Computed values

| Compound | Case | Theory | Remark | net Ir loading per cycle at T = 200 °C [atoms/nm²] | net Ir loading per cycle at T = 300 °C [atoms/nm²] |
|---|---|---|---|---|---|
| thermal ALD of Ir on Ir(111) using sequential pulses of Ir(C2H4)2(acac), HI and H2 | doses: 10 Pa for 2 s then 100 Pa for 10 s then 100 Pa for 10 s, with 5 s purges, acac: acetylacetonate | a mean-field microkinetic model on rev-vdW-DF2 (worse than guessing on published processes) | this model missed its lab check; the model has no sink for the precursor's carbon, so any that stays limits growth; by-products leave only because the model's crowding weakens their binding; self-limited growth, with solid C favoured | 1.4 | 1.4 |